- indium arsenide (InAs) in F-43m, cubic, constant hydrostatic P = 4 GPa, tension ∥ [111], other σij relaxed, σ and ε referenced to the state under P alone: DFT-r2SCAN transverse strain ε_[1-10] under an applied tensile strain of 15% -3.0 %, transverse strain ε_[1-10] under an applied tensile strain of 17.5% -3.3 %, transverse strain ε_[1-10] under an applied tensile strain of 20% -3.4 %, transverse strain ε_[1-10] under an applied tensile strain of 21.4% -3.4 %, transverse strain ε_[1-10] under an applied tensile strain of 22.5% -3.4 %, transverse strain ε_[1-10] under an applied tensile strain of 23.8% -3.4 %
- RuO2 in P42/mnm, rutile-type structure, in tension along [001], other stresses relaxed: DFT-r2SCAN transverse strain ε_[100] under an applied tensile strain of 1% -0.3 %, transverse strain ε_[100] under an applied tensile strain of 2.5% -0.8 %, transverse strain ε_[100] under an applied tensile strain of 5% -1.5 %, transverse strain ε_[100] under an applied tensile strain of 7.5% -2.1 %, transverse strain ε_[100] under an applied tensile strain of 10% -2.6 %, transverse strain ε_[100] under an applied tensile strain of 12.5% -3.1 %
- SnS2 in P-3m1, 1T polytype, in tension along [0001], other stresses relaxed: r²SCAN+rVV10 transverse strain ε_[2-1-10] under an applied tensile strain of 10% -0.3 %, transverse strain ε_[2-1-10] under an applied tensile strain of 11.2% -0.3 %, transverse strain ε_[2-1-10] under an applied tensile strain of 12.5% -0.3 %, transverse strain ε_[2-1-10] under an applied tensile strain of 15% -0.3 %, transverse strain ε_[2-1-10] under an applied tensile strain of 17.5% -0.3 %
- W in Im-3m, cubic, ordered Rh-for-W substitution (1 per 16 W sites), neutral W15Rh supercell, space group Pm-3m, uniaxial tension along [100], transverse stresses relaxed: DFT-r2SCAN transverse strain ε_[010] under an applied tensile strain of 13.9% -4.4 %, transverse strain ε_[010] under an applied tensile strain of 15% -4.8 %, transverse strain ε_[010] under an applied tensile strain of 16.2% -5.4 %, transverse strain ε_[010] under an applied tensile strain of 17.5% -6.0 %